Within r²SCAN+rVV10, Tl3In5Se8 [P422] is found to have an enthalpy of formation of -0.64 eV atom⁻¹.